DFT results

| Compound | Space group | Case | Theory | Remark | Result |
|---|---|---|---|---|---|
| Pb2HgSnSe4 | P2/m, No. 10 | - | rev-vdW-DF2 | - | density of states within about 0.2 eV of the Fermi level 0.151 states/eV per atom |
| Zn2InN | R-3m, No. 166 | - | DFT (LDA) | - | density of states within about 0.2 eV of the Fermi level 0.263 states/eV per atom; mean Fermi velocity 5.910 10⁵ m/s |
| TaAg2Al3 | P4mm, No. 99 | - | SOGGA11 | - | density of states within about 0.2 eV of the Fermi level 0.452 states/eV per atom |
| TaPt | P4/mmm | - | DFT-r2SCAN | - | density of states within about 0.2 eV of the Fermi level 0.501 states/eV per atom; mean Fermi velocity 6.917 10⁵ m/s; Drude plasma energy (mean over directions) 6.563 eV; Drude plasma energy (in the basal plane) 6.729 eV; Drude plasma energy (along c) 6.220 eV; resistivity times mean free path, ρλ (mean over directions) 8.873 10⁻¹⁶ Ω m² |
| A15 V3Si | Pm-3n | -3% uniaxial strain along [110], other dimensions held | DFT (LDA) | - | density of states within about 0.2 eV of the Fermi level 1.359 states/eV per atom; energy relative to the unstrained cell 8.962 meV/atom; uniaxial stress, positive in tension -9.300 GPa |
| ordered Mg0.25Hg0.75O | I4/mmm, No. 139 | - | DFT-r2SCAN | - | density of states within about 0.2 eV of the Fermi level 0.079 states/eV per atom |
| Ti2HfZn | I4/mmm, No. 139 | at the lattice parameters of Ti2NbZn | DFT-HSE06 | - | density of states within about 0.2 eV of the Fermi level 0.639 states/eV per atom; mean Fermi velocity 2.856 10⁵ m/s |
| Ag3Cu | P6_3/mmc, No. 194 | at the lattice parameters of Pt3Cu | DFT-HSE06 | - | density of states within about 0.2 eV of the Fermi level 0.270 states/eV per atom |
| Fe3PbSn2 | P6/mmm, No. 191 | - | rev-vdW-DF2 | not the ground state | density of states within about 0.2 eV of the Fermi level 0.823 states/eV per atom; spin polarisation near the Fermi level -19.01 %; largest spin moment on one atom 1.969 μB |
| LaPtIn3 | I4mm, No. 107 | -1% (001) biaxial strain | r2SCAN+D3(BJ)-ATM+SOC | - | density of states within about 0.2 eV of the Fermi level 0.442 states/eV per atom; energy relative to the unstrained cell -0.027 meV/atom; mean in-plane stress, positive in tension -0.174 GPa |
| Rh3PtGa2 | P2/m, No. 10 | ε_biax = +3% in the (001) plane, all other strains zero | TM | - | density of states within about 0.2 eV of the Fermi level 0.764 states/eV per atom |
| ScRh2NiB | P4/mmm | -1.5% biaxial strain in the (110) plane | TPSS | - | density of states within about 0.2 eV of the Fermi level 0.058 states/eV per atom |